| Formula | Symmetry | System | Functional | Remark | Result |
|---|---|---|---|---|---|
| B-substituted wurtzite AlN (25% of all cation sites) with neighboring c-plane cation layers filled one by one | - | stress-free, Al36B12N48 cell | r²SCAN+rVV10 | - | static permittivity perpendicular to c (at fixed strain) 8.00; static permittivity along c (at fixed strain) 8.94 |
| a 5-atom Mn cluster on bare cubic TaN(100), distorted | - | lowest form found, unreacted with the surface | RPBE | the same calculation in r2SCAN+rVV10 missed its lab check; rests on an intact structure that is metastable against reacting with the surface; a soft, vacancy-free slab, unlike the real crystal | binding energy per atom against isolated adatoms (positive if bound) 0.72 eV; energy to detach one atom as an isolated adatom 1.35 eV; energy to split into adsorbed clusters of 3 and 2 atoms 1.36 eV |
| wurtzite Al0.75Sc0.25N with Hf on 6.25% of the cation sites and compensating vacancies on 2.08% of the cation sites | - | (0001) film at +2% biaxial strain, one quasi-random Al32Sc12Hf3N48 cell | r²SCAN+rVV10 | not checked against measurements | static permittivity perpendicular to c (at fixed strain) 9.76; static permittivity along c (at fixed strain) 16.55 |
| the aqueous cleavage of the Ge-Si bond of Ge(OH)2F-SiH3 (a cluster model of SiGe) by F⁻ | - | 3 further explicit waters, etchant at 1 mol/L, associative path | PBE0-D3(BJ)/SMD//B3LYP-D4 | this method missed its lab check; the change with temperature is unreliable; B3LYP-D4 and ωB97M-V disagree, so the saddle may be misplaced; ωB97M-V's barriers for Ge and SiGe are far above those from measured etch rates | log10 of the Eyring rate per bond in s⁻¹ (80 °C, 1 mol/L of etchant) -11.2 |
| NaCl-type MgO–BeO superlattice with (111) orientation | - | 2 and 1 cation planes in turn, stress-free, space group Pc, pseudocubic axes a ≤ b ≤ c | r²SCAN+rVV10 | not checked against measurements; the rock-salt cell is probably only metastable; the rock-salt cell is far from its ideal form; functionals give different space groups | lattice constant a 4.178 Å; lattice constant b 4.178 Å; lattice constant c 4.190 Å; volume per formula unit 18.27 Å³; largest deviation of a cell angle from 90° 2.7 degrees |
| gas-phase reaction InF3(CO) → InF3 + CO | - | - | ωB97M(2)//PBE0-D3(BJ) | this method missed its lab check | bond dissociation enthalpy at 298 K 47.2 kJ/mol |
| wurtzite AlN with O on 6.25% of the anion sites and compensating vacancies on 2.08% of the cation sites | - | (0001) film at +2% biaxial strain, Al47N45O3 cell, single domain | r²SCAN | the same calculation in r2SCAN+rVV10 missed its lab check | piezoelectric constant d33,f of a clamped film (along its normal) 5.95 pm/V |
| β-silicon nitride | P6₃/m, No. 176 | Au_Si defect, net spin 2 μB at charge +1 and 1 μB at charge 0 | DD-r²SCAN | the spin is unsure; such values missed their lab check | emission width at 0 K (electron capture at charge +1) 0.56 eV |
| gas-phase reaction V(O)Me3 → V(O)Me2 + Me | - | - | ωB97M(2)//PBE0-D3(BJ) | - | bond dissociation enthalpy at 298 K 260.2 kJ/mol |
| zincblende Si₀.₅Ge₀.₅ | - | Oᵢ–Fᵢ complex, an ordered alloy, charge -1, Cs symmetry, local vibrational mode: the 2nd highest of 7 found about its light atoms | r²SCAN | the defect has a further local mode, which wasn't calculated | isotope shift of the harmonic wavenumber (¹⁸O in place of ¹⁶O at the defect's O) -21.0 cm-1 |
| amorphous In-Ga-Zn oxide (In:Ga:Zn = 2:1:2) | - | O atom (bonded to 2 In and 1 Zn; 2.67 Å from the defect) at an O vacancy (charge +2; the missing O was bonded to 1 In, 1 Ga and 1 Zn; nearest metals Zn at 2.3 Å, Ga at 2.7 Å, In at 3.0 Å, In at 3.1 Å and Ga at 3.4 Å) | LAK on r²SCAN geometries | such values missed their lab check; a learned potential made the glass | quadrupole coupling C_Q of ¹⁷O 5.07 MHz |
| L10 GaTi | - | (110) top surface, current along [001], single crystal with fully diffuse surfaces | r²SCAN + a Boltzmann size-effect model | not checked against measurements; its bulk resistivity comes from a calculation that missed its lab check | thin-film resistivity at 295 K (5 nm thick) 38.5 μΩ cm; thin-film resistivity at 295 K (10 nm thick) 31.7 μΩ cm; thin-film resistivity at 295 K (20 nm thick) 28.0 μΩ cm |
| amorphous mixed oxide of indium, gallium and zinc in the atomic proportions 1:1:4 | - | O atom (bonded to 3 In and 1 Zn at 1.99 to 2.23 Å), defect-free, quenched sample 1 | LAK on r²SCAN geometries | such values missed their lab check; a learned potential made the glass | quadrupole coupling C_Q of ¹⁷O -2.05 MHz |
| amorphous indium-gallium oxide (1:1 In:Ga) | - | O atom (bonded to 3 In and 1 Ga at 1.84 to 2.30 Å), defect-free, quenched sample 1 | r²SCAN | such values missed their lab check; a learned potential made the glass | quadrupole coupling C_Q of ¹⁷O -2.97 MHz; field-gradient asymmetry η 0.58 |
| gaseous Sn(tBu) | - | name: (tert-butyl)tin | ωB97M-V//ωB97X-D3(BJ) | - | ground-state spin multiplicity 2 |
| gaseous Ir(SiH3)(CO)2 | - | name: dicarbonyl(silyl)iridium | binary-encounter-Bethe (BEB) theory on Hartree-Fock orbitals with an ωB97M-V threshold | not checked against measurements; Hartree-Fock's electronic state may differ from DFT's | total electron-impact ionization cross section at 70 eV 15.4 Å²; total electron-impact ionization cross section at 100 eV 15.1 Å²; total electron-impact ionization cross section at 200 eV 12.3 Å²; total electron-impact ionization cross section at 500 eV 7.36 Å²; total electron-impact ionization cross section at 1000 eV 4.50 Å² |
| coherent interface of W(001) with TiN(001) | - | matched at 1:1 surface cells, rotated by 0°, TiN strained by 5.9% and 5.9% | GGA-PBEsol | not checked against measurements; an idealized interface; the partner is strained, as a thick film wouldn't be; a lower structure may exist | work of cleaving inside the W, leaving its interfacial layer attached 8.47 J/m² |
| the reaction cyclo[C(CCH2)CCHCHCH]* → cyclo[C(CCH)CCHCHCH]* + H* on Ni/Si-terminated NiSi(111) | - | - | rev-vdW-DF2 | - | C-H distance in the transition state (breaking bond) 1.83 Å; magnitude of the transition state's imaginary frequency (rigid slab) 624 cm-1; net Bader charge on the adsorbate in the transition state -2.77 e; zero-point correction to the forward barrier -0.16 eV |
| gaseous InMe(dmp)⁺ | - | singlet, cation of: (3-dimethylaminopropyl)(methyl)indium | ωB97X-D3(BJ) | - | Hirshfeld charge on the In atom 0.72 e; Hirshfeld charge on the methyl ligand -0.05 e; Hirshfeld charge on the 3-dimethylaminopropyl ligand 0.33 e |
| reaction Si₂H₆* + I* → SiH₃SiH₂* + HI* on Si-terminated Mo₃Si(110) | - | - | rev-vdW-DF2 | this method missed its lab check; an adsorbate has partly split | activation barrier from the separately adsorbed reactants 1.49 eV |
| bare α-Fe2O3(01-12) | - | reaction Fe* + HCOOH(g) → Fe(HCOO)* + H* (on O) at a top Fe atom (originally bonded to 5 O), 1.35 nm² cell | r²SCAN+rVV10 | not checked against measurements | reaction energy of the ligand's uptake -2.23 eV |
| silicon carbide | P6₃mc, No. 186 | substitutional In on the Si site at the (3,1) single Shockley stacking fault on the (0001) plane, 4H polytype, Zhdanov numbers counted towards the Si face, charge -1, relative to its hexagonal site in the bulk on the polar fault's lower-energy side | PBEsol on rescaled r²SCAN geometries (VASP) | not checked against measurements; uncertain by about 0.005 eV from the potential step across the fault | site energy (0.9 Å from the fault's middle towards the anion face, in cubic stacking) 0.023 eV; site energy (1.6 Å from the fault's middle towards the cation face, in hexagonal stacking) -0.067 eV |
| cubic gallium(III) phosphide | - | H_P defect, charge +2, H relaxed off the site, no free-carrier scattering, 1e20 defects/cm³ | HSE06 (partly with r²SCAN force constants) + T-matrix and Boltzmann transport | the same calculation in r2SCAN missed its lab check on dopants that give free carriers; the defect's scattering is probably a little low; rough, as an atom is too loosely held to be harmonic | lattice thermal conductivity at 300 K (with only the defect's force-constant change) 24.7 W/(m K) |
| gaseous Ru(OH)⁻ | - | quintet, anion of: hydroxoruthenium | ωB97M-V//ωB97X-D3(BJ) | the triplet is spin-contaminated, so the true gap may differ much; a ground state's spin is unsure | electronic energy of the triplet relative to the quintet 0.10 eV |